crystal  symmetry  case  theory  work function φ [eV]
hexagonal AlNi₅(101̄0) surface  P6̄2m  film 3.7 angstroms in thickness  PBEsol  4.61
orthorhombic Y₂GeAs(001) surface  Cmcm  film 7.9 angstroms in thickness  mBEEF  3.37